Calculations on Ti4NiSb2 [I4/mcm] with r2SCAN yield a rigidity modulus of 60 GPa and an elastic modulus (E) of 149 GPa.
Calculations on CaNi6Si4 [P-6m2] with r2SCAN yield a rigidity modulus of 72 GPa and an elastic modulus (E) of 190 GPa.